First-principles data

theta-Al2O3 (C2/m), vacancy of Al, on the Al site with 4 O neighbours at a mean 1.77 Å, net spin 1 μB at charge -2 and 0 μB at charge -3 by HSE06 (remark: an unsure charge correction; such energies were too low in their lab check) => vertical emission energy if radiative (electron capture at charge -2) 2.67 eV, vertical photoionization energy (electron release from charge -3) 5.55 eV, vertical emission energy if radiative (hole capture at charge -3) 1.02 eV, vertical photoionization energy (hole release from charge -2) 3.91 eV
monoclinic gallium(III) oxide, gallium vacancy defect next to a calcium atom occupying a gallium lattice site, 4-fold O-coordinated Ga site (mean distance 1.84 Å) and 6-fold O-coordinated Ga site (mean distance 2.00 Å), total magnetic moment 0 μB for q = -2 and 1 μB for q = -3, metastable configuration for q = -2 by HSE06 (remark: one charge is never the lowest (negative U); may be a broken-symmetry spin state; the pair isn't bound at some charges; an unsure charge correction; such energies were too low in their lab check) => vertical emission energy if radiative (electron capture at charge -2) 1.19 eV, vertical photoionization energy (electron release from charge -3) 3.61 eV
HZO (Pc), carbon atom occupying an oxygen lattice site, on the O sublattice with 1 Hf and 2 Zr neighbours, average bond length 2.11 Å, total magnetization 1 μB for q = +1 and 0 μB for q = 0, in a metastable structure at q = +1 by DD-r2SCAN (remark: one charge is never the lowest (negative U); the host also self-traps holes; such values missed their lab check) => vertical emission energy if radiative (hole capture at charge 0) 2.29 eV, vertical photoionization energy (hole release from charge +1) 4.51 eV
4H-silicon carbide (P63mc), vanadium atom occupying a silicon lattice site next to a gallium atom occupying a silicon lattice site, hk configuration on Si sites, total magnetic moment 1 μ_B for q = -1 and 2 μ_B for q = -2 by HSE06 (remark: the pair isn't bound at some charges; such energies were too low in their lab check) => vertical emission energy if radiative (electron capture at charge -1) 0.18 eV, vertical photoionization energy (electron release from charge -2) 0.96 eV, vertical emission energy if radiative (hole capture at charge -2) 2.18 eV, vertical photoionization energy (hole release from charge -1) 2.96 eV